Computed values

Sr2ErGa2 (space group P4/mbm) by r²SCAN (remark: 4f moments left out) -> total magnetic moment per atom 0.00 Bohr magnetons per atom